P diffusion along the (10-11)[1-210] symmetric tilt grain boundary in hcp Ru by RPBE (remark: the same calculation in r2SCAN missed its lab check) → diffusion activation energy along [1-210], including any defect formation 3.03 eV, diffusion activation energy along [10-1-2], including any defect formation 3.80 eV, activation energy in the easiest direction minus the bulk value -0.33 eV, activation energy in the easiest direction minus the bulk value, plus the segregation energy -1.38 eV
Co diffusion along the Σ9 (114)[1-10] STGB in fcc Cu by r²SCAN (remark: this method missed its lab check) → diffusion activation energy along [1-10], including any defect formation 1.49 eV, diffusion activation energy along [22-1], including any defect formation 1.59 eV, activation energy in the easiest direction minus the bulk value -0.49 eV, activation energy in the easiest direction minus the bulk value, plus the segregation energy -0.50 eV
Cl diffusion along the Σ11 (113)[1-10] symmetric tilt grain boundary in fcc Rh by r²SCAN (remark: this method missed its lab check) → diffusion activation energy along [1-10], including any defect formation 2.17 eV, diffusion activation energy along [33-2], including any defect formation 2.72 eV, activation energy in the easiest direction minus the bulk value -0.56 eV, activation energy in the easiest direction minus the bulk value, plus the segregation energy -1.37 eV
N diffusion along the Σ3 (111)[1-10] symmetric tilt grain boundary in fcc Ir by GGA-PBEsol (remark: the same calculation in r2SCAN missed its lab check) → diffusion activation energy along [1-10], including any defect formation 1.90 eV, diffusion activation energy along [11-2], including any defect formation 1.90 eV, activation energy in the easiest direction minus the bulk value -0.20 eV, activation energy in the easiest direction minus the bulk value, plus the segregation energy -0.29 eV
S diffusion along the Σ9 (114)[1-10] symmetric tilt grain boundary in bcc Mo by r²SCAN (remark: this method missed its lab check; may depend on the cell's width) → diffusion activation energy along [22-1], including any defect formation 3.12 eV, activation energy in the easiest direction minus the bulk value -1.57 eV, activation energy in the easiest direction minus the bulk value, plus the segregation energy -4.41 eV